DFT results

Mo2S3Te (Cm), sheet, 2 layers by HSE06@PBE => theoretical band gap E<sub>g</sub> 1.07 eV
(100)-oriented Ga<sub>2</sub>InN<sub>3</sub> surface (Cmc2<sub>1</sub>), 14.9 Å slab by DFT-PBEsol => ionization potential 6.10 eV
(010)-oriented SnGeSTe surface (Cm), 6.3 Å slab by DFT-PBEsol => electron affinity (EA) 4.21 eV
W6Re (P-1), Mo substituting for Re, 1 in 4 by DFT (LDA) => DOS within ~0.4 eV of E<sub>F</sub> 0.600 states/eV per atom
Si<sub>3</sub>CGe<sub>2</sub> (P3m1), P at the Ge position (PGe) (site 1 of 2), 1 in every 8 substituted by DFT-PBEsol => substitution energy E<sub>sub</sub> -0.50 eV
Ge2SnSiO8 (P1) by SevenNet-0 (machine-learned potential) (remark: doubtful: the cell and its end members may not have kept one structure) => alloy formation enthalpy from the C2 parent compounds GeSiO<sub>4</sub> and GeSnO<sub>4</sub> -2.956 meV per atom
Si<sub>4</sub>C<sub>3</sub>Sn (P3m1) by GFN1-xTB (tight binding) => DOS within ~0.4 eV of E<sub>F</sub> 0.321 states/eV per atom
CuAu-ordered GaInSb<sub>2</sub> (P-4m2), Cd at the Ga position (CdGa), 1 in every 8 substituted by DFT-PBEsol => cell parameter a 4.473 Å, c 6.352 Å, average distance from the impurity site to the 4 nearest atoms 2.775 Å, atomic volume change ΔΩ/Ω<sub>0</sub> 0.741 %
Sb2SSeI2 (Pmc21) by MACE-MPA-0+D3(BJ) (machine-learned potential) (remark: without LO-TO splitting) => maximum zone-center phonon frequency (no LO-TO splitting) 285 1/cm
AlGa<sub>10</sub>SbP<sub>12</sub> (P1) by GFN1-xTB (tight binding) => transverse acoustic velocity v<sub>T</sub> in polycrystalline form 2.553 km/s, Debye temperature from elastic wave velocities 300.9 K
LaIrSi3 (I4mm) by DFT-PBEsol => DOS within ~0.4 eV of E<sub>F</sub> 0.321 states/eV per atom
DyNiSb (F-43m), (110) surface, 4.4 Å film by DFT-PBEsol => work function φ 3.19 eV